Computed values

monoclinic intermetallic La3Fe2Sn7 (space group P2/m)
functional: r2SCAN
DOS within ~0.4 eV of E_F: 0.574 states/eV per atom
spin polarization around the Fermi energy: -38.72 %
largest single-site spin moment (m_max): 2.125 μB

rhombohedral RhPt3Sb8 (rhodium platinum antimonide) (space group R-3), (0001) face, thickness t = 11.1 Å
functional: SOGGA
DOS within ~0.2 eV of E_F: 0.468 states/eV per atom

cubic intermetallic LaYAg2 (space group Fm-3m), (110) face, thickness t = 5.2 Å
functional: HSE06
remark: doubtful: it includes the strain energy of another functional's geometry
surface energy γ: 0.88 J/m²

orthorhombic intermetallic Mn2PtNi9 (space group Cmmm)
functional: r2SCAN
ΔH_f: -0.16 eV/atom

hexagonal intermetallic ScPt2Zn (space group P63/mmc), Sc_Pt^0 defect, 32-atom supercell, elemental reference states
functional: HSE06
remark: doubtful: it includes the strain energy of another functional's geometry
formation energy E_f: 0.99 eV

tetragonal intermetallic Mn6FeCo (space group P4/mmm), Zn_Co defect, site fraction 1/4
functional: r2SCAN
remark: doubtful
DOS within ~0.4 eV of E_F: 0.609 states/eV per atom
spin polarization around the Fermi energy: -50.31 %
net spin magnetisation per cell: 71.43 μB
largest single-site spin moment (m_max): 3.907 μB

Nb2Mo2CN3 (space group P2/m), P substituting for N (site 2 of 3), 1 in 12
functional: HSE06
substitution energy: 3.62 eV

tantalum diselenide, Cl_Se defect in a sheet, site fraction 1/24
functional: BEEF-vdW
work function φ: 5.60 eV

tetragonal intermetallic Zr3RuFe2 (space group P4/mmm), (101) face, thickness t = 6.0 Å
functional: HSE06
magnetic moment per atom: 0.54 μB/atom

trirutile-type MgBi2O6, Au_Mg defect, site fraction 1/4
functional: HSE06
remark: doubtful: the moment doesn't fit the electron count, so bands are partly filled on this k-mesh
calculated largest gap near E_F: 0.350 eV
calculated HOMO-LUMO energy gap ΔE_HL: 0.000 eV
net spin magnetisation per cell: 1.25 μB
largest single-site spin moment (m_max): 0.543 μB
observed: undoped MgBi2O6 (trirutile, P42/mnm): band gap = 1.61 eV

IrIn (space group C2/m), (100) surface, 12.0 Å film
functional: LDA
remark: doubtful: the cells may differ in a second way, such as a distortion that only some of them made, so their differences needn't come from the stated change
work function φ: 4.17 eV

KCuF3 (space group Pm-3m), neutral F vacancy, 40-atom cell, from the pure elements
functional: PET-MAD-S 1.6 (machine-learned potential)
formation energy E_f: 3.17 eV